Calculated properties

[r2SCAN+rVV10] Cu2MgSnTe4 (1 1 0) in I-42m, no. 121, outermost layer Cu2Te2, subsurface MgSnTe2: work function = 5.37 eV
[r2SCAN+rVV10] Ba8As5Se in I-4, (110) surface, ending in half a plane of Se over Ba: work function = 3.49 eV
[r2SCAN+rVV10] Ag2HgSnTe2S2 (0 1 0) in Fmm2, no. 42, outermost layer Ag2Te2, subsurface HgSnS2: work function = 5.25 eV
[DFT (r2SCAN)] Mn3Co (0 0 1) in Immm, no. 71, outermost layer 2 Mn, subsurface MnCo: work function = 4.59 eV
[DFT (r2SCAN)] Ca4Ir8As7 in P21/m, (10-1) surface, ending in half a plane of As over Ir, Ir, Ca, Ir, As, 2 As and CaIr: work function = 4.36 eV
[DFT (r2SCAN)] Cr2P (11-21) in P-62m, no. 189, outermost layer CrP, subsurface Cr: work function = 4.32 eV
[DFT (r2SCAN)] Nb4RhIr3 (0 0 1) in Pmmm, no. 47, outermost layer NbIr, subsurface NbIr and NbIr: work function = 4.59 eV
[DFT (r2SCAN)] Sc4Pd3Cu (1 0 0) in P4/mmm, no. 123, outermost layer 4 Sc, subsurface Pd3Cu: work function = 3.51 eV
[DFT (r2SCAN)] PrPdZn (11-21) in P-62m, no. 189, outermost layer PdZn, subsurface Pr: work function = 3.55 eV
[DFT (r2SCAN)] DyCrB4 in Pbam, (211) surface, ending in DyCrB4 over DyCrB4: work function = 4.09 eV
[DFT (r2SCAN)] MgTiZn2 in P4/mmm, (100) surface, ending in MgZn over TiZn: work function = 3.93 eV
[DFT (r2SCAN)] ErIrGa in Pnma, (001) surface, ending in Er over Ir: work function = 3.09 eV
[DFT (r2SCAN)] Mn3Al10 (0001) in P6_3/mmc, no. 194, outermost layer Al, subsurface 3 Al: work function = 4.28 eV
[DFT (r2SCAN)] Mg8Ga (1 0 0) in I4/mmm, no. 139, outermost layer 2 Mg, subsurface Mg: work function = 3.64 eV
[DFT (r2SCAN)] PrMgPt (0001) in P-62m, no. 189, outermost layer Mg3Pt2, subsurface Pr3Pt: work function = 3.52 eV
[r2SCAN+rVV10] Ba2GaSnAs (0 0 1) in P2_1/m, no. 11, outermost layer Ba, subsurface Sn: work function = 2.24 eV
[DFT (r2SCAN)] MgPd5As (0 0 1) in P4/mmm, no. 123, outermost layer As, subsurface 2 Pd: work function = 4.92 eV
[DFT (r2SCAN)] Mn2CoAl3 (0 0 1) in P4/mmm, no. 123, outermost layer Al, subsurface Co: work function = 3.41 eV
[DFT (r2SCAN)] Tm2Mn3Si5 (1 1 0) in P4/mnc, no. 128, outermost layer Si, subsurface Mn: work function = 4.78 eV
[DFT (r2SCAN)] ordered Hf0.75Zr0.25N (10-11) in P6_3/mmc, no. 194, outermost layer N (out of HfN2), subsurface Hf (out of HfN2), Zr (out of ZrN), N (out of ZrN), N, N (out of HfN2), Hf, Hf, HfN (out of HfN2), ZrN, Hf, N (out of ZrN) and N: work function = 2.85 eV
[DFT (r2SCAN)] Hf2PdSb3 (1 0 0) in P-4m2, no. 115, outermost layer HfPdSb, subsurface HfSb2: work function = 4.41 eV
[DFT (r2SCAN)] full-Heusler Co2VGa (1 1 1), outermost layer a half-occupied layer of Ga, subsurface Co: work function = 4.74 eV
[DFT (r2SCAN)] Ag2FeF6 (1 1 0) in C2/m, no. 12, outermost layer Ag, subsurface 2 F: work function = 6.32 eV
[DFT (r2SCAN)] σ-Ta2Al in P42/mnm, (110) surface, ending in Ta6Al2 over TaAl2: work function = 4.32 eV
[DFT (r2SCAN)] Zr5Sn3P (10-11) in P6_3/mcm, no. 193, outermost layer ZrSn, subsurface ZrSn and Zr: work function = 3.80 eV
[DFT (r2SCAN)] Y3HfAs4 in Cmmm, (201) surface, ending in Y3HfAs4 over Y3HfAs4: work function = 3.51 eV
[DFT (r2SCAN)] Mo5B2P in I4/mcm, (101) surface, ending in half a plane of P over Mo: work function = 4.39 eV
[DFT (r2SCAN)] SmCo2In (0 0 1) in Pmma, no. 51, outermost layer In, subsurface Sm: work function = 3.81 eV
[DFT (r2SCAN)] CaIr2Si2 (0 0 1) in I4/mmm, no. 139, outermost layer Si, subsurface 2 Ir: work function = 4.84 eV
[DFT (r2SCAN)] Zn2GeAs3 in Cc, (010) surface, ending in ZnGeAs2 over ZnGeAs2: work function = 5.25 eV
[DFT (r2SCAN)] MnCoAl12 (0 1 1) in Amm2, no. 38, outermost layer Al, subsurface 2 Al, 2 Al, Al and Co: work function = 4.44 eV
[DFT (r2SCAN)] Ce5C6Br3 (0 0 1) in C2/m, no. 12, outermost layer C, subsurface C: work function = 4.16 eV